First-principles data

Ru3Se8 (R-3)
functional: r2SCAN
K_0: 87 GPa

hilgardite-type B5IO9Pb2
functional: r2SCAN shifted to the HSE06 gap + spin-orbit coupling
index of refraction for a-polarized light (589 nm): 2.22
b-axis refractive index at 589 nm: 2.32
index of refraction for c-polarized light (589 nm): 2.01

CoIrO6Sr2 (P-1)
functional: r2SCAN+U
average Bader volume per Sr atom: 15.6 Å³
average Bader volume per Co atom: 8.5 Å³
average Bader volume per Ir atom: 10.3 Å³
average Bader volume per O atom: 12.2 Å³

C2Sc3Se2Ti (P3m1)
functional: r2SCAN
L* (CIELAB colour): 70
CIELAB a*: -3
yellowness (b*): 5
colour coordinate C* (CIELAB): 6

MnPd9Ta2 (P4/mmm)
functional: r2SCAN
average Bader charge of Ta: 1.61 e
average Bader charge of Mn: 0.92 e
average Bader charge of Pd: -0.46 e

CoPd (Cmmm)
functional: r2SCAN
orbital-resolved DOS at E_F for Co 3d (eV⁻¹ per Co atom): 1.16
orbital-resolved DOS at E_F for Pd 4d (eV⁻¹ per Pd atom): 0.44

LaLiOS (P4/nmm)
functional: HSE06
theoretical E_g^dir: 4.17 eV
theoretical energy gap including spin-orbit interaction: 4.12 eV

PrHIBr (P-3m1)
functional: r2SCAN+rVV10
electron effective mass for density of states calculations: 5.1 m_e
electron effective density of states (Nc) at room temperature: 2.9e+20 cm⁻³
energy separation to the next conduction band: 0.13 eV
hole mass: 1.6 m_e
effective hole mass for density of states calculations: 2.4 m_e
valence-band effective DOS at room temperature: 9.5e+19 cm⁻³